PBEsol predicts that the Ti2VFe(110) surface (P4/mmm, No. 123) (4.1 Å thin film) has a calculated energy gap of 0.00 eV. HISS gives Sr2Pt2Sn (C2/c, No. 15) a calculated energy gap of 0.00 eV.